{"compound": "tetragonal CuScY₂", "space_group": "P4mm", "method": "GGA-PBEsol", "bulk resistivity at room temperature [μΩ-cm]": 75.1}